Calculated properties

Crystal & System & Theory & Remark & Result \\
\hline
Al(C2H5)2Cp adsorbed on Al-terminated D023-ZrAl3(110) & - & rev-vdW-DF2 & this method missed its lab check; some starts fell apart, so it may be short-lived & formation energy (against Al(C2H5)2Cp(g)) -1.45 eV; ΔE$_{f}$ (vs. Al(s), CH$_{4}$(g), H$_{2}$(g)) 7.18 eV \\
t-phase ZrO$_{2}$ (space group P42/nmc) with 6.25 cation% Y and 3.12 cation% W & no applied stress, one SQS realization with cell contents Zr$_{29}$Y$_{2}$WO$_{64}$ & r²SCAN+rVV10 & - & cell volume normalized per cation site 33.82 Å^3 \\